Simulation summary

| Crystal | System | Functional | Remark | Result |
|---|---|---|---|---|
| amorphous In-Zn oxide (In:Zn = 2:1) | O atom (bonded to 3 In and 2 Zn; 3.85 Å from the defect) at interstitial H (charge +1; as a hydroxyl; nearest metals Zn at 2.3 Å, In at 2.6 Å, In at 2.7 Å, In at 2.8 Å and In at 2.8 Å) | LAK on r²SCAN geometries | such values missed their lab check; a learned potential made the glass | quadrupole coupling C_Q of ¹⁷O 1.97 MHz |
| low-density non-crystalline InGaZnO₄ (mass density 5.53 g/cm³) | O atom (bonded to 2 Ga and 1 Zn; 3.17 Å from the defect) (the lower in coupling of 2 such) at an O vacancy (charge +2; the missing O was bonded to 1 In and 2 Ga; nearest metals In at 2.3 Å, Ga at 2.5 Å, Zn at 2.9 Å, Ga at 3.1 Å and Ga at 3.5 Å) | LAK on r²SCAN geometries | such values missed their lab check; a learned potential made the glass | quadrupole coupling C_Q of ¹⁷O 4.76 MHz |
| amorphous indium gallium zinc oxide with an atomic ratio of In:Ga:Zn = 10:1:1 | O atom (bonded to 4 In; 3.72 Å from the defect) at an O vacancy holding one H (charge +1; as H on metal; the missing O was bonded to 4 In; nearest metals In at 2.2 Å, In at 2.2 Å, In at 2.5 Å, In at 3.1 Å and Zn at 3.4 Å) | LAK on r²SCAN geometries | such values missed their lab check; a learned potential made the glass | quadrupole coupling C_Q of ¹⁷O -1.14 MHz |
| amorphous indium gallium zinc oxide with an atomic ratio of In:Ga:Zn = 2:1:2 | O atom (bonded to 1 In, 1 Ga and 2 Zn; 3.05 Å from the defect) at an O vacancy (charge 0; the missing O was bonded to 1 In, 1 Ga and 1 Zn; nearest metals Ga at 1.6 Å, Zn at 1.6 Å, In at 2.0 Å, In at 3.5 Å and Ga at 3.6 Å) | LAK on r²SCAN geometries | such values missed their lab check; a learned potential made the glass | quadrupole coupling C_Q of ¹⁷O 2.62 MHz |
| amorphous indium gallium zinc oxide with an atomic ratio of In:Ga:Zn = 1:2:1 | O atom (bonded to 1 In, 1 Ga and 1 Zn at 1.81 to 2.15 Å), defect-free, quenched sample 4 | LAK on r²SCAN geometries | such values missed their lab check; a learned potential made the glass; the sign means little, as η is near 1 | quadrupole coupling C_Q of ¹⁷O -4.17 MHz |
| amorphous indium gallium zinc oxide with an atomic ratio of In:Ga:Zn = 1:1:4 | O atom (bonded to 4 Zn; 3.62 Å from the defect) at an O vacancy holding two H (charge +2; as one H on metal and a hydroxyl; the missing O was bonded to 2 Ga and 1 Zn; nearest metals Ga at 1.8 Å, Zn at 1.9 Å, Ga at 2.0 Å, Ga at 3.2 Å and Ga at 3.4 Å) | HSE06 on r²SCAN geometries | such values missed their lab check; a learned potential made the glass | quadrupole coupling C_Q of ¹⁷O 2.80 MHz |
| amorphous In2O3 | O atom (bonded to 5 In; to 4 In without the defect; 3.66 Å from the defect) at interstitial H (charge +1; as a hydroxyl; nearest metals In at 2.5 Å, In at 2.6 Å, In at 2.7 Å, In at 2.7 Å and In at 2.7 Å) | r2SCAN | such values missed their lab check; a learned potential made the glass | quadrupole coupling C_Q of ¹⁷O -1.62 MHz; field-gradient asymmetry η 0.89 |
| amorphous In-Ga-Zn oxide (In:Ga:Zn = 1:3:6) | O atom (bonded to 1 In and 2 Zn; to 1 In and 3 Zn without the defect; 3.11 Å from the defect) at interstitial H (charge -1; as a hydroxyl; nearest metals Zn at 2.4 Å, Zn at 2.7 Å, In at 2.7 Å, In at 2.7 Å and In at 2.8 Å) | r2SCAN | such values missed their lab check; a learned potential made the glass; metals trap two of the electrons, and in HSE06 such forms are almost never as stable as charge +1; includes a lasting rearrangement of the glass | quadrupole coupling C_Q of ¹⁷O 4.35 MHz; field-gradient asymmetry η 0.38 |